Relaxed structures from a DFT study of these cases:
- N on O's site with added F near the interface of amorphous SiO2 on amorphous InGaZnO4
- N on O's site near the interface of amorphous SiO2 on amorphous InGaZnO4

They can include metastable forms and reference structures, such as a clean host or a free molecule. Learned potentials proposed many of the starting structures, and made any amorphous part.

A periodic cell (FGa20In20NO149Si35Zn20, charge +3, net moment 1 μB), relaxed in HSE06:
246
Lattice="11 0 0 0 11 0 0 0 26.3236" pbc="T T T"
O 6.89 4.494 0.066
Si 9.279 10.021 0.096
O 7.581 9.935 0.215
Zn 8.814 2.055 0.336
O 4.532 10.299 0.278
O 9.752 0.479 0.432
O 6.647 1.844 0.363
Zn 0.456 5.739 0.428
O 4.614 3.767 0.517
O 2.118 2.508 0.607
O 1.564 7.401 0.575
Ga 6.177 0.105 0.667
In 5.423 5.771 0.929
O 1.891 10.367 0.865
O 9.572 5.95 0.97
O 6.724 7.384 1.11
O 9.98 8.99 1.169
O 9.061 3.169 1.929
Zn 3.011 3.872 1.85
In 8.681 7.489 1.899
Ga 0.834 8.654 1.883
In 1.921 1.073 2.071
O 1.058 4.656 2.065
O 5.963 10.838 2.469
Zn 4.478 9.44 2.573
Ga 10.658 3.556 2.671
O 4.298 5.415 2.667
O 2.61 8.47 2.857
O 10.854 7.369 3.039
Zn 7.779 2.429 3.067
O 0.42 1.952 3.191
O 5.95 2.864 3.175
O 3.089 2.526 3.337
O 3.361 10.945 3.289
O 0.4 9.927 3.459
O 8.179 8.593 3.634
Zn 0.789 5.816 3.672
Zn 3.681 7.019 3.673
Zn 7.366 10.322 3.728
Ga 5.496 4.516 3.816
In 4.947 1.215 3.94
O 6.931 5.671 3.889
O 8.48 0.914 4.073
Ga 2.133 9.858 4.147
O 5.108 8.303 4.234
O 10.293 4.486 4.312
In 10.521 0.653 4.534
In 10.009 8.332 4.69
O 2.367 6.063 4.825
Zn 6.845 7.468 4.789
Ga 2.395 2.139 5.032
O 6.214 0.007 5.219
In 8.393 4.95 5.194
O 1.567 0.49 5.328
O 4.656 4.556 5.467
O 7.173 3.298 5.609
O 8.659 6.966 5.736
O 2.544 8.968 5.695
O 4.041 1.754 5.789
Zn 5.182 9.395 5.948
O 9.855 10.073 5.983
O 1.713 3.532 6.051
Zn 10.782 3.659 6.132
O 0.156 7.309 6.139
Ga 1.943 7.328 6.149
In 7.785 1.352 6.165
O 9.966 1.906 6.165
Ga 3.034 4.829 6.324
Ga 5.626 3.624 6.74
O 6.317 8.016 6.972
O 9.395 4.766 7.146
N 10.73 10.171 7.059
In 1.957 10.328 7.213
Ga 9.876 6.607 7.288
O 2.816 6.346 7.399
Ga 4.314 0.996 7.52
O 5.908 1.92 7.527
O 4.242 10.157 7.484
F 7.601 10.627 7.501
O 6.465 4.988 7.735
O 3.766 3.836 7.886
Ga 7.596 8.827 7.998
O 2.517 1.148 8.121
O 10.223 10.755 8.081
Zn 10.145 1.739 8.17
O 8.28 2.266 8.251
Zn 5.735 6.715 8.427
O 9.109 7.89 8.412
Ga 7.889 4.069 8.524
Ga 2.298 2.878 8.617
O 1.757 8.958 8.701
O 0.462 3.158 8.777
O 0.192 6.182 8.788
Ga 6.62 1.585 9.282
In 2.284 7.024 9.349
O 4.361 7.673 9.52
O 4.899 0.732 9.613
In 4.716 9.659 9.642
Ga 10.752 4.613 9.687
O 6.885 9.206 9.65
Zn 4.744 4.164 9.792
O 6.525 3.36 9.907
O 8.908 4.826 9.873
Zn 10.218 7.527 9.986
O 3.129 2.98 10.309
O 6.273 6.152 10.43
Zn 1.137 9.728 10.373
O 7.625 0.859 10.618
O 3.44 5.616 10.598
O 10.437 10.553 10.812
O 0.95 7.795 10.944
In 8.384 10.005 10.859
O 2.995 10.131 11.099
Ga 7.881 5.741 11.178
In 3.463 1.179 11.288
O 0.506 4.915 11.357
Ga 4.791 6.757 11.363
O 9.728 2.498 11.496
O 9.034 7.136 11.527
Zn 2.347 4.256 11.557
In 7.643 2.57 11.815
Ga 10.722 1.013 11.973
O 1.444 1.652 12.103
O 5.577 2.099 12.179
O 4.89 8.451 12.198
O 7.585 4.542 12.548
Zn 10.416 3.878 12.658
In 0.441 6.779 12.671
O 7.725 9.558 12.751
O 4.709 5.68 13.083
In 3.007 9.128 13.067
Zn 8.645 7.917 13.339
O 10.034 0.031 13.447
O 3.659 0.987 13.417
O 2.421 6.951 13.389
O 2.515 4.257 13.494
Si 5.221 1.444 13.634
Ga 5.969 9.161 13.602
O 10.176 5.53 13.724
O 10.485 8.364 13.663
O 6.083 0.072 13.846
Si 3.286 5.646 13.93
O 1.434 10.092 13.884
Zn 8.051 0.176 13.963
O 8.291 2.103 14.032
In 1.96 2.156 14.128
O 10.897 2.716 14.142
In 6.145 4.348 14.068
Si 10.892 9.842 14.202
O 6.992 7.789 14.409
O 5.395 2.602 14.71
O 4.325 9.168 14.701
Si 9.532 2.541 15.017
Si 9.854 5.443 15.331
O 3.589 5.69 15.501
O 9.159 4.01 15.605
O 6.507 5.458 15.644
O 8.855 6.654 15.72
O 10.343 9.94 15.727
Si 7.232 6.852 15.751
O 2.158 2.107 16.086
O 0.256 5.611 16.088
O 9.843 1.491 16.192
Si 4.188 9.746 16.243
O 5.482 10.664 16.435
O 2.858 10.603 16.498
O 7.973 10.809 16.564
Si 9.588 10.979 16.711
O 4.541 3.771 17.032
Si 3.763 5.167 17.045
O 6.736 7.629 17.061
Si 2.566 1.054 17.21
O 4.274 8.542 17.288
Si 6.619 0.238 17.398
O 6.43 1.84 17.503
Si 0.734 5.533 17.631
O 2.27 5.039 17.66
O 3.89 1.484 18.047
Si 5.064 2.589 17.989
O 4.66 6.144 17.969
Si 5.382 7.576 17.959
O 0.622 7.026 18.249
O 10.062 10.731 18.21
O 1.396 0.896 18.299
O 10.729 4.544 18.42
O 6.563 10.584 18.871
Si 0.017 0.717 19.084
O 10.165 2.08 19.2
O 5.393 3.198 19.447
O 5.862 8.1 19.415
O 2.607 8.12 19.631
Si 10.414 3.587 19.684
Si 1.145 7.428 19.716
Si 5.915 9.625 20
O 4.365 9.956 20.35
O 0.295 0.099 20.534
O 3.15 4.147 20.45
O 9.129 4.103 20.543
O 0.164 8.468 20.468
O 1.273 6.072 20.573
O 0.697 3.537 20.653
Si 4.718 3.924 20.698
O 5.334 5.405 20.934
Si 3.328 8.845 20.889
Si 1.766 4.637 21.089
Si 0.613 9.757 21.356
O 6.707 9.77 21.386
O 2.181 9.604 21.734
O 4.022 7.674 21.783
O 4.923 3.026 22.025
Si 8.801 3.972 22.116
Si 5.001 6.442 22.121
O 7.517 3.048 22.403
O 6.419 7.054 22.552
O 1.886 4.771 22.691
O 10.819 9.819 22.745
O 8.518 5.424 22.811
O 8.878 8.059 22.809
O 6.07 0.872 22.916
O 10.13 3.426 22.858
Si 6.739 10.406 22.882
Si 6.111 2.469 22.953
Si 7.878 6.86 23.158
O 8.322 10.619 23.193
O 4.349 5.571 23.355
Si 9.422 9.467 23.415
Si 2.921 4.999 23.886
O 6.039 9.497 24.012
Si 10.519 3.42 24.42
O 5.83 2.967 24.478
O 0.67 2.326 24.715
O 2.973 3.566 24.667
O 7.667 6.833 24.788
O 2.382 6.196 24.864
O 9.647 9.335 25.008
O 2.837 0.798 25.127
O 9.069 3.141 25.146
O 10.834 4.889 25.07
O 2.752 8.999 25.145
Si 2.175 2.299 25.315
In 8.693 5.192 25.635
In 6.31 8.318 25.596
Si 2.766 7.488 25.765
Si 2.995 10.394 25.954
Si 5.927 3.205 26.06
O 4.337 7.267 26.229

A periodic cell (FGa20In20NO149Si35Zn20, charge +2), relaxed in HSE06:
246
Lattice="11 0 0 0 11 0 0 0 26.3236" pbc="T T T"
O 6.853 4.538 0.07
Si 9.272 10.067 0.065
O 4.633 10.329 0.092
O 7.581 9.971 0.193
O 9.757 0.53 0.357
O 6.665 1.891 0.424
Zn 8.825 2.112 0.411
Zn 0.434 5.834 0.42
O 4.596 3.774 0.544
O 1.538 7.501 0.522
Ga 6.195 0.145 0.683
O 2.099 2.474 0.653
O 1.996 10.39 0.799
In 5.366 5.803 0.914
O 9.547 6.064 0.984
O 6.637 7.447 1.103
O 9.963 9.06 1.164
Ga 0.881 8.799 1.831
Zn 2.995 3.845 1.876
In 8.594 7.602 1.851
O 9.074 3.265 1.963
O 1.07 4.751 2.031
In 1.857 1.019 2.125
O 5.971 10.828 2.47
Ga 10.674 3.669 2.699
O 4.303 5.446 2.682
Zn 4.545 9.44 2.699
O 2.667 8.5 2.845
Zn 7.792 2.542 3.132
O 10.97 7.575 3.103
O 0.626 10.284 3.149
O 5.946 2.911 3.2
O 0.458 2.104 3.253
O 3.421 10.97 3.334
O 3.099 2.529 3.359
Zn 0.846 5.938 3.614
O 8.115 8.576 3.628
Zn 3.69 7.04 3.694
Zn 7.423 10.37 3.73
Ga 5.508 4.568 3.833
O 8.49 0.979 4.011
In 4.965 1.257 3.979
O 6.947 5.704 3.953
Ga 2.159 9.883 4.119
O 10.332 4.66 4.301
O 5.083 8.322 4.313
In 10.522 0.745 4.504
In 9.891 8.191 4.748
O 2.376 6.104 4.83
Zn 6.808 7.478 4.887
Ga 2.392 2.177 5.052
O 6.268 0.036 5.232
In 8.445 4.997 5.266
O 1.519 0.527 5.393
O 4.697 4.598 5.509
O 7.267 3.324 5.593
O 2.422 9.029 5.7
O 9.865 10.061 5.685
O 4.006 1.698 5.809
O 8.615 6.973 5.846
O 1.77 3.605 6.049
Zn 5.205 9.477 5.981
O 10.028 2.062 6.09
Zn 10.865 3.792 6.106
Ga 1.921 7.352 6.138
In 7.833 1.346 6.2
O 0.138 7.362 6.224
Ga 3.087 4.883 6.402
Ga 5.775 3.757 6.738
N 9.068 10.464 6.781
O 6.416 8.171 6.925
O 9.505 4.818 7.21
In 2.046 10.464 7.186
O 2.874 6.462 7.384
O 5.909 2.107 7.524
Ga 9.985 6.621 7.483
O 4.198 10.223 7.48
Ga 4.376 1.093 7.587
O 6.574 5.075 7.799
Ga 7.775 9.091 7.772
O 9.99 10.822 7.8
F 6.975 10.932 7.945
O 3.737 3.919 7.955
Zn 10.214 1.819 8.06
O 2.553 1.214 8.188
O 8.341 2.288 8.261
O 9.202 8.029 8.409
Ga 7.91 4.065 8.64
Zn 5.989 6.922 8.556
Ga 2.312 2.939 8.693
O 1.483 9.117 8.652
O 0.482 3.188 8.802
O 0.394 6.224 8.792
Zn 10.579 9.253 8.822
Ga 6.771 1.473 9.238
In 2.346 7.053 9.375
O 4.39 7.727 9.474
O 6.963 9.003 9.533
O 4.988 0.778 9.562
Ga 10.807 4.717 9.648
In 4.868 9.693 9.602
Zn 4.819 4.137 9.759
O 6.603 3.287 9.928
O 8.973 4.882 9.904
O 3.184 2.991 10.361
O 6.356 6.168 10.49
O 3.534 5.599 10.565
Zn 1.406 9.793 10.616
O 10.477 10.355 10.616
O 7.694 0.681 10.662
In 8.344 9.708 10.918
O 3.238 10.171 11.042
O 1.579 7.934 11.223
In 3.577 1.193 11.287
O 0.57 4.925 11.324
Ga 7.988 5.786 11.25
O 9.751 2.448 11.423
Ga 4.833 6.678 11.402
Zn 2.428 4.313 11.574
O 9.078 7.177 11.706
Ga 10.688 0.916 11.804
In 7.669 2.498 11.786
O 1.426 1.455 11.997
O 5.609 2.045 12.192
O 4.863 8.326 12.249
In 0.254 6.823 12.411
O 7.596 4.489 12.531
Zn 10.52 3.8 12.591
O 7.659 9.436 12.815
In 2.887 8.779 12.993
O 4.643 5.58 13.113
O 10.017 10.91 13.25
O 3.663 1.025 13.418
O 2.52 4.078 13.497
O 2.275 6.743 13.486
Zn 8.613 7.839 13.531
Si 5.229 1.409 13.659
O 10.254 5.441 13.659
O 10.493 8.298 13.705
Ga 5.866 9.102 13.658
O 6.037 0.004 13.848
O 1.446 10.035 13.769
Zn 8.018 0.09 13.865
O 8.295 1.994 13.959
In 6.14 4.301 14.026
Si 3.207 5.5 13.97
In 1.915 1.998 14.07
O 10.886 2.612 14.094
Si 10.902 9.805 14.11
O 6.877 7.767 14.524
O 5.476 2.546 14.738
O 4.2 9.095 14.678
Si 9.506 2.484 14.947
Si 9.857 5.375 15.23
O 9.119 3.961 15.493
O 3.551 5.547 15.535
O 8.823 6.591 15.569
O 10.337 10.001 15.625
O 6.48 5.358 15.655
Si 7.193 6.753 15.776
O 2.127 1.94 16.043
O 0.196 5.52 16.096
O 9.769 1.494 16.183
Si 4.125 9.634 16.228
O 5.409 10.585 16.393
O 7.929 10.744 16.499
O 2.788 10.444 16.585
Si 9.539 10.964 16.648
O 4.478 3.658 17.085
Si 3.709 5.057 17.078
Si 2.513 0.937 17.212
O 6.786 7.436 17.169
O 4.32 8.415 17.246
Si 6.569 0.143 17.339
O 6.375 1.736 17.515
Si 0.674 5.448 17.631
O 2.208 4.944 17.687
Si 5.009 2.47 18.02
O 4.609 6.036 18.003
Si 5.378 7.446 17.983
O 3.835 1.364 18.06
O 0.575 6.949 18.238
O 10.002 10.695 18.15
O 1.332 0.857 18.305
O 10.663 4.48 18.443
O 6.541 10.448 18.794
Si 10.942 0.661 19.061
O 10.093 2.023 19.226
O 5.813 8.002 19.445
O 5.344 3.067 19.486
O 2.572 8.069 19.588
Si 10.352 3.529 19.709
Si 1.122 7.356 19.693
Si 5.89 9.55 19.964
O 4.344 9.901 20.312
O 0.203 0.011 20.502
O 3.1 4.024 20.466
O 0.137 8.381 20.46
O 9.083 4.065 20.582
O 1.28 6.004 20.55
O 0.637 3.481 20.677
Si 4.672 3.836 20.715
Si 3.298 8.796 20.843
O 5.262 5.333 20.917
Si 1.73 4.565 21.092
Si 0.575 9.687 21.326
O 6.703 9.772 21.326
O 3.978 7.626 21.749
O 2.152 9.57 21.676
O 4.891 2.99 22.073
Si 4.96 6.397 22.091
Si 8.768 3.962 22.161
O 7.487 3.037 22.454
O 6.389 7 22.488
O 1.855 4.732 22.692
O 10.814 9.745 22.731
O 8.833 8.037 22.812
Si 6.743 10.385 22.83
O 6.065 0.844 22.925
O 10.102 3.432 22.904
O 8.484 5.415 22.854
Si 6.086 2.441 22.995
O 8.327 10.608 23.137
Si 7.818 6.852 23.171
O 4.313 5.558 23.349
Si 9.403 9.442 23.398
Si 2.874 5.025 23.888
O 6.057 9.422 23.911
O 5.8 2.926 24.523
Si 10.491 3.462 24.466
O 2.926 3.634 24.738
O 0.645 2.374 24.765
O 2.324 6.269 24.8
O 7.583 6.854 24.795
O 9.631 9.343 24.991
O 2.852 0.863 25.08
O 10.801 4.947 25.088
O 2.783 9.05 25.06
O 9.046 3.196 25.202
Si 2.155 2.332 25.357
In 6.209 8.389 25.598
In 8.662 5.25 25.666
Si 2.735 7.551 25.705
Si 3.061 10.444 25.873
Si 5.916 3.221 26.096
O 4.291 7.28 26.18

A periodic cell (FGa20In20NO149Si35Zn20, charge +2), relaxed in HSE06:
246
Lattice="11 0 0 0 11 0 0 0 26.3236" pbc="T T T"
O 4.666 10.32 0.028
O 6.873 4.524 0.078
Si 9.297 10.048 0.08
O 7.606 9.965 0.21
Zn 8.85 2.075 0.339
O 9.799 0.505 0.39
O 6.676 1.873 0.428
Zn 0.453 5.819 0.436
O 4.609 3.766 0.531
O 2.082 2.469 0.616
O 1.564 7.488 0.551
Ga 6.196 0.122 0.675
O 2.048 10.376 0.79
In 5.386 5.79 0.935
O 9.564 6.015 1
O 6.674 7.421 1.098
O 9.975 9.024 1.168
Zn 2.968 3.842 1.835
O 9.067 3.203 1.915
In 8.626 7.567 1.858
Ga 0.888 8.756 1.87
In 1.842 1 2.083
O 1.052 4.738 2.059
O 5.926 10.777 2.457
Ga 10.642 3.647 2.677
O 4.268 5.425 2.671
Zn 4.494 9.409 2.762
O 2.639 8.49 2.917
Zn 7.755 2.441 3.016
O 10.937 7.53 3.102
O 0.613 10.272 3.111
O 0.456 2.093 3.249
O 5.931 2.866 3.166
O 3.087 2.509 3.288
O 3.386 10.952 3.363
O 8.098 8.519 3.646
Zn 0.794 5.893 3.685
Zn 3.666 7.005 3.716
Zn 7.365 10.293 3.717
Ga 5.424 4.493 3.834
O 8.447 0.896 3.949
In 4.945 1.228 3.95
O 6.867 5.62 3.959
Ga 2.107 9.915 4.181
O 10.231 4.588 4.282
In 10.458 0.696 4.426
O 5.069 8.278 4.371
In 9.861 8.105 4.763
Ga 2.294 2.165 4.945
O 2.35 6.122 4.858
Zn 6.792 7.401 4.9
O 6.244 0.007 5.232
In 8.311 4.835 5.25
O 1.413 0.543 5.353
O 4.597 4.511 5.492
O 3.921 1.695 5.72
O 7.091 3.177 5.663
O 9.964 9.966 5.734
O 8.575 6.838 5.8
O 2.184 9.1 5.791
O 1.672 3.581 5.958
O 9.924 1.967 6.062
Zn 10.771 3.687 6.062
O 0.104 7.102 6.127
Zn 5.267 9.41 6.05
In 7.809 1.24 6.209
Ga 1.877 7.383 6.196
Ga 2.978 4.861 6.351
Ga 5.584 3.619 6.777
N 9.193 10.377 6.855
O 6.512 8.132 6.986
O 9.364 4.665 7.164
In 1.309 10.422 7.235
Ga 4.145 0.898 7.377
O 2.842 6.426 7.379
Ga 9.891 6.459 7.363
O 4.291 10.103 7.537
O 5.57 2.018 7.697
O 6.455 4.995 7.747
O 10.167 10.771 7.822
O 3.584 3.889 7.914
Ga 7.907 9.028 7.851
F 6.992 10.95 7.924
O 2.404 1.054 8.12
Zn 10.077 1.757 8.092
O 8.196 2.233 8.213
O 9.18 7.777 8.432
Zn 6.008 6.838 8.504
Ga 2.249 2.806 8.642
Ga 7.833 4.024 8.566
O 1.485 8.898 8.584
O 0.415 3.057 8.795
O 0.25 6.053 8.797
Ga 6.557 1.479 9.26
In 2.365 7.033 9.325
O 4.43 7.672 9.512
O 7.092 9.08 9.565
In 4.93 9.623 9.558
Zn 4.71 4.082 9.729
Ga 10.765 4.523 9.726
O 4.934 0.618 9.908
O 6.508 3.316 9.906
O 8.92 4.757 9.887
Zn 10.328 7.497 9.942
O 3.117 2.891 10.312
Zn 1.14 9.654 10.364
O 6.404 6.222 10.459
O 7.629 0.857 10.643
O 3.526 5.578 10.572
O 10.458 10.547 10.733
In 8.416 10.003 10.837
O 1.047 7.719 10.925
O 2.903 9.996 11.13
Ga 7.991 5.759 11.212
In 3.34 1.031 11.257
O 0.556 4.845 11.374
Ga 4.865 6.713 11.364
O 9.796 2.474 11.481
Zn 2.42 4.237 11.543
O 9.213 7.093 11.564
In 7.726 2.627 11.72
Ga 10.742 0.961 11.945
O 1.446 1.587 12.123
O 4.929 8.411 12.191
O 5.783 2.433 12.44
O 7.721 4.561 12.567
In 0.442 6.727 12.639
Zn 10.468 3.825 12.69
O 7.772 9.53 12.729
O 4.745 5.64 13.081
In 3.01 9.022 13.051
O 3.741 1.073 13.324
O 2.439 6.895 13.384
Zn 8.7 7.915 13.355
O 10.085 10.978 13.419
O 2.566 4.212 13.485
Ga 5.999 9.159 13.563
O 6.119 0.084 13.74
Si 5.285 1.491 13.69
O 10.248 5.471 13.747
O 10.55 8.331 13.677
Zn 8.089 0.191 13.874
Si 3.328 5.604 13.925
O 1.496 10.062 13.933
In 6.169 4.181 13.992
In 2.021 2.137 14.126
O 8.362 2.085 14.072
O 10.959 2.681 14.175
Si 10.949 9.813 14.211
O 7.017 7.787 14.386
O 4.357 9.186 14.671
O 5.375 2.511 14.906
Si 9.597 2.513 15.053
Si 9.885 5.413 15.336
O 6.513 5.396 15.524
O 3.586 5.657 15.508
O 9.227 3.975 15.657
O 8.859 6.612 15.676
Si 7.23 6.785 15.683
O 10.371 9.918 15.726
O 2.205 2.1 16.089
O 0.271 5.626 16.113
O 9.92 1.469 16.232
Si 4.235 9.762 16.21
O 5.525 10.696 16.38
O 2.9 10.599 16.502
O 8.015 10.809 16.573
Si 9.628 10.956 16.717
O 6.755 7.533 17.023
O 4.557 3.778 17.101
Si 3.763 5.158 17.055
Si 2.606 1.048 17.213
O 4.343 8.567 17.265
Si 6.652 0.248 17.372
O 6.473 1.844 17.536
Si 0.742 5.53 17.649
O 2.273 5.027 17.683
Si 5.415 7.561 17.931
Si 5.096 2.577 18.014
O 4.639 6.16 17.97
O 3.928 1.463 18.061
O 10.105 10.706 18.22
O 1.43 0.895 18.303
O 0.635 7.025 18.266
O 10.732 4.549 18.444
O 6.575 10.564 18.829
Si 0.048 0.71 19.082
O 10.19 2.07 19.209
O 5.907 8.083 19.387
O 5.416 3.154 19.492
O 2.632 8.13 19.62
Si 10.414 3.58 19.697
Si 1.178 7.427 19.721
Si 5.955 9.609 19.968
O 4.412 9.939 20.348
O 0.326 0.097 20.538
O 3.152 4.093 20.467
O 0.199 8.461 20.484
O 9.123 4.09 20.553
O 1.327 6.071 20.575
O 0.69 3.544 20.675
Si 4.722 3.892 20.724
O 5.319 5.382 20.946
Si 3.361 8.844 20.881
Si 1.78 4.626 21.097
O 6.776 9.785 21.333
Si 0.65 9.757 21.359
O 2.221 9.615 21.726
O 4.033 7.664 21.777
O 4.925 3.022 22.071
Si 8.8 3.992 22.131
Si 5.008 6.433 22.125
O 7.519 3.069 22.434
O 6.432 7.041 22.528
O 1.897 4.771 22.698
O 8.525 5.447 22.82
O 8.888 8.068 22.813
O 10.862 9.804 22.752
Si 6.795 10.406 22.834
O 6.108 0.864 22.901
O 10.134 3.46 22.873
Si 6.125 2.46 22.981
Si 7.877 6.88 23.174
O 8.375 10.642 23.154
O 4.352 5.585 23.376
Si 9.452 9.473 23.406
Si 2.916 5.027 23.901
O 6.116 9.447 23.923
Si 10.515 3.467 24.436
O 5.844 2.924 24.518
O 0.664 2.369 24.715
O 2.96 3.614 24.712
O 2.357 6.24 24.846
O 7.65 6.863 24.8
O 9.666 9.35 24.999
O 2.861 0.848 25.052
O 10.82 4.937 25.092
O 2.795 9.025 25.055
O 9.064 3.185 25.159
Si 2.168 2.319 25.321
In 6.241 8.38 25.596
In 8.681 5.232 25.668
Si 2.759 7.54 25.73
Si 3.086 10.431 25.847
Si 5.934 3.211 26.094
O 4.318 7.284 26.207

A periodic cell (Ga20In20NO149Si35Zn20, charge +7), relaxed in r2SCAN:
245
Lattice="11 0 0 0 11 0 0 0 26.3236" pbc="T T T"
Si 9.379 9.993 0.156
Zn 8.908 1.96 0.302
Zn 0.61 5.524 0.285
O 7.677 9.815 0.324
O 6.743 1.731 0.42
O 4.593 10.121 0.428
O 1.717 7.199 0.531
O 2.175 2.447 0.556
O 4.733 3.632 0.557
O 9.805 0.407 0.718
O 9.713 5.781 0.79
Ga 6.272 10.998 0.767
In 5.537 5.618 0.889
O 1.927 10.239 0.853
O 10.152 8.882 1.112
O 6.757 7.294 1.33
In 8.877 7.336 1.721
Ga 0.912 8.44 1.7
Zn 3.058 3.786 1.795
O 9.047 3.121 1.882
In 1.905 1.03 2.003
O 1.1 4.545 2.04
Zn 4.353 9.454 2.449
Ga 10.635 3.514 2.612
O 4.256 5.347 2.615
O 5.974 10.789 2.586
Zn 7.715 2.386 2.92
O 10.857 7.213 2.94
O 2.437 8.394 2.869
O 0.429 1.921 3.174
O 5.919 2.72 3.275
O 3.237 10.87 3.307
O 3.117 2.481 3.356
Zn 6.555 7.436 3.484
O 8.213 8.532 3.471
Zn 0.807 5.694 3.606
Zn 3.576 6.934 3.555
O 6.87 5.534 3.697
Ga 5.404 4.393 3.79
O 0.157 9.802 3.751
Zn 7.413 10.254 3.809
In 4.905 1.071 4.025
O 8.417 0.942 4.12
O 4.955 8.307 4.086
Ga 1.98 9.771 4.115
O 10.243 4.425 4.29
In 10.444 0.666 4.479
In 9.991 8.153 4.601
O 2.304 6.037 4.837
Ga 2.368 2.145 5.013
In 8.294 5.031 5.146
O 1.429 0.536 5.331
O 4.57 4.463 5.438
O 6.309 10.875 5.405
O 7.123 3.396 5.691
O 2.515 9.002 5.717
O 8.762 6.918 5.779
O 3.92 1.509 5.861
Zn 10.693 3.583 6.048
Zn 5.25 9.243 6.001
O 1.65 3.487 6.103
Ga 1.937 7.332 6.131
O 9.745 9.95 6.134
In 7.711 1.457 6.167
O 9.941 1.75 6.313
Ga 2.972 4.825 6.317
O 0.175 7.524 6.316
Ga 5.556 3.682 6.809
In 2.091 10.557 7.039
O 9.384 4.679 7.165
Ga 9.913 6.52 7.286
O 6.196 8.067 7.267
N 9.868 10.189 7.345
O 2.816 6.387 7.422
O 5.919 1.934 7.546
O 4.15 10.079 7.569
Ga 4.378 0.93 7.665
O 3.749 3.879 7.85
O 6.386 5.044 7.788
O 10.984 10.254 7.907
O 8.832 10.428 8.017
O 2.539 1.142 8.281
Zn 10.116 2.009 8.283
O 8.243 2.274 8.316
Ga 7.563 8.598 8.276
Ga 7.859 4.145 8.516
Zn 5.482 6.679 8.475
O 9.125 7.747 8.465
Ga 2.312 2.924 8.605
O 0.219 6.103 8.843
O 0.486 3.168 8.932
Ga 6.644 1.648 9.386
In 2.213 6.758 9.463
O 4.978 0.717 9.602
O 4.13 7.712 9.578
O 6.973 9.386 9.791
Ga 10.663 4.572 9.852
O 8.839 4.969 9.858
In 4.803 9.623 9.861
O 6.535 3.424 9.965
Zn 4.785 4.244 9.973
Zn 10.162 7.449 10.056
O 3.176 3.062 10.27
O 6.13 6.21 10.454
O 3.401 5.583 10.749
O 10.471 10.919 10.721
O 7.645 0.965 10.767
O 0.936 7.974 10.78
O 2.987 10.228 11.04
Zn 1.057 9.927 11.058
In 8.479 10.15 11.128
In 3.488 1.271 11.238
Ga 7.763 5.81 11.192
O 9.725 2.842 11.409
O 0.517 5.097 11.423
Ga 4.699 6.81 11.499
O 8.903 7.225 11.513
Zn 2.238 4.128 11.634
In 7.594 2.665 11.93
Ga 10.712 1.372 11.991
O 1.495 1.962 12.079
O 5.414 2.09 12.135
O 4.937 8.604 12.14
O 7.519 4.64 12.61
Zn 10.275 4.16 12.736
In 0.562 6.936 12.687
O 7.791 9.568 12.975
O 4.716 5.768 13.149
In 3.168 9.493 13.173
O 9.905 0.195 13.286
O 1.268 10.204 13.303
O 3.573 0.831 13.42
O 2.491 7.106 13.411
Zn 8.637 7.786 13.424
O 10.43 8.496 13.5
Si 5.115 1.421 13.612
O 2.465 4.392 13.552
Ga 6.037 9.137 13.656
O 6.036 0.1 13.82
O 10.153 5.785 13.754
O 10.824 2.762 14.002
Si 3.282 5.761 13.989
Si 10.804 10 13.982
O 8.209 2.202 14.064
Zn 7.95 0.243 14.241
In 1.967 2.333 14.164
In 6.081 4.39 14.204
O 6.919 7.619 14.356
O 5.201 2.625 14.651
O 4.401 9.103 14.761
Si 9.509 2.651 14.993
Si 9.884 5.595 15.383
O 3.649 5.742 15.542
O 9.208 4.135 15.553
O 10.498 10.125 15.562
O 6.619 5.385 15.801
Si 7.219 6.848 15.802
O 8.864 6.786 15.787
O 2.139 2.179 16.101
O 0.308 5.704 16.093
O 9.872 1.608 16.152
Si 4.238 9.753 16.295
O 5.583 10.607 16.43
O 2.921 10.676 16.362
O 8.06 10.848 16.417
Si 9.692 0.066 16.63
O 4.613 3.785 17.021
O 6.649 7.715 17.009
Si 3.793 5.162 17.086
Si 2.611 1.088 17.183
Si 6.713 0.221 17.382
O 6.504 1.823 17.437
O 4.223 8.596 17.388
O 2.292 4.975 17.648
Si 0.782 5.553 17.651
O 3.965 1.479 17.984
Si 5.148 2.587 17.966
O 4.662 6.157 18.012
Si 5.354 7.602 18.003
O 10.123 10.765 18.122
O 1.452 0.891 18.27
O 0.747 7.039 18.279
O 10.73 4.574 18.394
O 6.705 10.553 18.849
Si 0.063 0.732 19.063
O 10.194 2.092 19.172
O 5.511 3.171 19.424
O 5.928 8.086 19.431
Si 10.456 3.602 19.667
O 2.739 8.091 19.691
Si 1.267 7.416 19.76
Si 6.027 9.614 20.008
O 3.251 4.125 20.347
O 4.484 9.976 20.363
O 0.34 0.086 20.498
O 0.276 8.456 20.498
O 0.781 3.512 20.576
O 9.206 4.155 20.574
O 1.372 6.046 20.603
Si 4.813 3.923 20.659
O 5.415 5.415 20.902
Si 3.448 8.865 20.931
Si 1.873 4.583 21.031
O 6.824 9.685 21.399
Si 0.709 9.771 21.353
O 2.283 9.647 21.739
O 4.161 7.706 21.849
O 4.986 3.042 22.01
Si 8.89 3.937 22.139
Si 5.116 6.431 22.118
O 7.576 3.056 22.416
O 2.034 4.616 22.641
O 6.556 6.995 22.578
O 10.909 9.847 22.743
O 6.123 0.829 22.794
O 10.226 3.299 22.797
Si 6.168 2.422 22.907
O 9.003 8.032 22.92
Si 6.813 10.376 22.875
O 8.652 5.353 23.023
Si 7.986 6.844 23.246
O 8.389 10.614 23.206
O 4.484 5.516 23.344
Si 9.521 9.496 23.427
Si 3.069 4.87 23.823
O 6.107 9.528 24.071
Si 10.667 3.212 24.339
O 5.894 2.803 24.478
O 0.828 2.119 24.615
O 3.127 3.447 24.641
O 2.5 6.048 24.825
O 7.735 6.827 24.892
O 0.003 4.676 24.988
O 9.774 9.458 25.03
O 9.212 2.932 25.079
O 2.874 8.875 25.148
O 3.02 0.682 25.181
Si 2.316 2.182 25.259
In 8.806 5.02 25.437
In 6.346 8.271 25.618
Si 2.906 7.337 25.701
Si 6.024 3.072 26.041
Si 3.081 10.263 25.97
O 4.482 7.149 26.194
O 7.007 4.37 26.315
